r2SCAN predicts that one extra Cu atom in NbB2 (P6/mmm) (having taken the site of one B, which it pushed off) has a local magnetic moment on Cu of 0 μB, a defect relaxation volume of 17.7 Å^3 and a minimum Cu-B distance of 1.95 angstrom.